Computed values

compound; case; functional; remark; isotropic ¹¹⁵In hyperfine coupling [MHz]; principal ¹¹⁵In hyperfine value (smallest in size) [MHz]; principal ¹¹⁵In hyperfine value (middle in size) [MHz]; principal ¹¹⁵In hyperfine value (largest in size) [MHz]
amorphous InGaZnO4; "In atom (neighbours O at 2.08, 2.10, 2.23, 2.26 and 2.28 Å; nearest metal Zn at 3.03 Å; 6.22 Å from the defect) at an O vacancy holding one H (charge 0; as H on metal; the missing O was bonded to 1 Ga and 2 Zn; nearest metals Ga at 1.9 Å, Zn at 1.9 Å, Zn at 2.2 Å, Zn at 3.4 Å and Ga at 3.8 Å)"; LAK on r²SCAN geometries; "not checked against measurements; a learned potential made the glass; it may ionize in a larger cell; the isotropic part lacks core polarization; this form is never the stable one in HSE06"; 62.3; 62.0; 62.0; 62.9
amorphous In-Ga-Zn oxide (In:Ga:Zn = 3:1:1); "In atom (neighbours O at 2.14, 2.16, 2.20, 2.21, 2.26 and 2.27 Å; nearest metal In at 3.04 Å; 3.78 Å from the defect) at an O vacancy holding one H (charge 0; as H on metal; the missing O was bonded to 3 In; nearest metals In at 2.0 Å, In at 2.1 Å, In at 2.1 Å, Ga at 3.5 Å and In at 3.8 Å)"; LAK on r²SCAN geometries; "not checked against measurements; a learned potential made the glass; it may ionize in a larger cell; the isotropic part lacks core polarization; this form is never the stable one in HSE06"; 94.0; 92.0; 92.0; 98.0
In-Ga-Zn oxide (amorphous, 4:1:1 metal atomic ratio); "In atom (neighbours O at 2.07, 2.08, 2.16, 2.18, 2.51 and 2.60 Å; nearest metal Zn at 3.01 Å; 6.13 Å from the defect) at an O vacancy holding one H (charge 0; as H on metal; the missing O was bonded to 3 In; nearest metals In at 1.9 Å, In at 2.3 Å, In at 2.8 Å, In at 3.1 Å and Ga at 3.1 Å)"; LAK on r²SCAN geometries; "not checked against measurements; a learned potential made the glass; the structure isn't a minimum in HSE06; the isotropic part lacks core polarization; this form is never the stable one in HSE06"; 64.5; 62.4; 62.8; 68.4
In-Ga-Zn oxide (amorphous, 1:2:1 metal atomic ratio); "In atom (neighbours O at 2.09, 2.12, 2.13, 2.16 and 2.34 Å; nearest metal Ga at 3.06 Å; 4.86 Å from the defect) at an O vacancy holding one H (charge 0; as H on metal; the missing O was bonded to 1 In, 1 Ga and 1 Zn; nearest metals Zn at 1.7 Å, Ga at 2.0 Å, In at 2.6 Å, Ga at 3.1 Å and Ga at 3.3 Å)"; DFT (r2SCAN); "not checked against measurements; a learned potential made the glass; it may ionize in a larger cell; this method's Ga and In couplings were 30 to 70% too small in two measured radicals; the isotropic part lacks core polarization; this form is never the stable one in HSE06"; 269; 267; 268; 272
In-Ga-Zn oxide (amorphous, 1:1:2 metal atomic ratio); "In atom (neighbours O at 2.05, 2.09, 2.13, 2.16 and 2.18 Å; nearest metal Zn at 2.94 Å; 4.96 Å from the defect) at an O vacancy with one H 3.4 Å away (charge 0; as H on metal; the missing O was bonded to 2 Ga and 1 Zn; the metals nearest to the vacant site are Ga at 1.3 Å, Ga at 2.0 Å, Zn at 2.6 Å, Zn at 3.1 Å and Zn at 3.4 Å)"; DFT (r2SCAN); "not checked against measurements; a learned potential made the glass; this method's Ga and In couplings were 30 to 70% too small in two measured radicals; the isotropic part lacks core polarization; this form is never the stable one in HSE06"; 92.3; 89.4; 90.6; 96.9
amorphous In-Ga-Zn oxide (In:Ga:Zn = 2:1:1); "In atom (neighbours O at 2.09, 2.12, 2.18 and 2.24 Å; H at 2.09 Å; nearest metal Zn at 3.11 Å; 2.09 Å from the defect) at an O vacancy with one H 2.0 Å away (charge 0; as H on metal; the missing O was bonded to 2 In and 2 Zn; the metals nearest to the vacant site are In at 2.1 Å, In at 2.2 Å, Zn at 2.2 Å, Zn at 2.4 Å and Zn at 3.4 Å)"; HSE06 on r²SCAN geometries; "not checked against measurements; a learned potential made the glass; it may ionize in a larger cell; this method's Ga and In couplings were 30 to 70% too small in two measured radicals; the isotropic part lacks core polarization; this form is never the stable one in HSE06"; 623; 590; 594; 686
In-Ga-Zn oxide (amorphous, 1:1:4 metal atomic ratio); "In atom (neighbours O at 2.10, 2.11, 2.12, 2.15 and 2.23 Å; nearest metal Zn at 2.98 Å; 4.83 Å from the defect) at an O vacancy holding one H (charge 0; as H on metal; the missing O was bonded to 1 Ga and 2 Zn; nearest metals Zn at 1.7 Å, Ga at 1.8 Å, Zn at 2.1 Å, Zn at 3.1 Å and Zn at 3.2 Å)"; DFT (r2SCAN); "not checked against measurements; a learned potential made the glass; it may ionize in a larger cell; this method's Ga and In couplings were 30 to 70% too small in two measured radicals; the isotropic part lacks core polarization; this form is never the stable one in HSE06"; 156; 153; 154; 161
In-Zn-O in the amorphous phase (In:Zn at. ratio 2:1); "In atom (neighbours O at 2.11, 2.13, 2.14, 2.14 and 2.18 Å; nearest metal Zn at 3.14 Å; 4.79 Å from the defect) at an O vacancy holding one H (charge 0; as H on metal; the missing O was bonded to 2 In and 1 Zn; nearest metals In at 2.1 Å, In at 2.2 Å, Zn at 2.8 Å, In at 3.5 Å and Zn at 3.7 Å)"; LAK on r²SCAN geometries; "not checked against measurements; a learned potential made the glass; it may ionize in a larger cell; the isotropic part lacks core polarization; this form is never the stable one in HSE06"; 72.5; 71.8; 72.2; 73.4
amorphous In-Ga-Zn oxide (In:Ga:Zn = 2:3:1); "In atom (neighbours O at 2.04, 2.07, 2.10 and 2.41 Å; nearest metal Zn at 2.93 Å; 1.41 Å from the defect) at an O vacancy (charge +1; the missing O was bonded to 1 In and 2 Ga; nearest metals In at 1.4 Å, Ga at 2.0 Å, Ga at 2.4 Å, In at 3.3 Å and Zn at 3.5 Å)"; LAK on r²SCAN geometries; "not checked against measurements; a learned potential made the glass; the isotropic part lacks core polarization; this form is never the stable one in HSE06"; 1184; 1121; 1123; 1308
amorphous In-Zn oxide (In:Zn = 5:1); "In atom (neighbours O at 2.01, 2.03, 2.24 and 2.43 Å; nearest metal In at 2.99 Å; 3.12 Å from the defect) with the most spin in its sphere at an O vacancy holding one H (charge 0; as H on metal; the missing O was bonded to 3 In; nearest metals In at 2.1 Å, In at 2.1 Å, In at 2.2 Å, In at 3.1 Å and Zn at 3.5 Å)"; LAK on r²SCAN geometries; "not checked against measurements; a learned potential made the glass; the structure isn't a minimum in HSE06; it may ionize in a larger cell; the isotropic part lacks core polarization; this form is never the stable one in HSE06"; 2914; 2816; 2822; 3105
In-Ga-O in the amorphous phase (In:Ga at. ratio 1:1); "In atom (neighbours O at 2.06, 2.08, 2.09, 2.13 and 2.18 Å; nearest metal Ga at 3.00 Å; 5.25 Å from the defect) at an O vacancy holding one H (charge 0; as H on metal; the missing O was bonded to 1 In and 2 Ga; nearest metals Ga at 1.8 Å, In at 2.1 Å, Ga at 2.8 Å, In at 3.5 Å and Ga at 3.7 Å)"; HSE06 on r²SCAN geometries; "not checked against measurements; a learned potential made the glass; it may ionize in a larger cell; this method's Ga and In couplings were 30 to 70% too small in two measured radicals; the isotropic part lacks core polarization; this form is never the stable one in HSE06"; 84.0; 82.0; 83.0; 87.0
In-Ga-Zn oxide (amorphous, 2:1:2 metal atomic ratio); "In atom (neighbours O at 2.05, 2.08, 2.09 and 2.09 Å; nearest metal Zn at 3.15 Å; 4.49 Å from the defect) at an O vacancy with one H 3.6 Å away (charge 0; as H on metal; the missing O was bonded to 1 In, 1 Ga and 1 Zn; the metals nearest to the vacant site are In at 1.9 Å, In at 2.0 Å, In at 2.1 Å, In at 3.3 Å and In at 3.8 Å)"; LAK on r²SCAN geometries; "not checked against measurements; a learned potential made the glass; the isotropic part lacks core polarization; this form is never the stable one in HSE06"; 96.0; 92.0; 93.0; 102